Calculations on Se on C's site in C in Fd-3m with hybrid DFT (HSE06) yield a distance from the Se atom to its nearest neighbour, C (charge -1) of 1.83 Å and a displacement of the Se atom from the lattice site (charge -1) of 0.28 Å.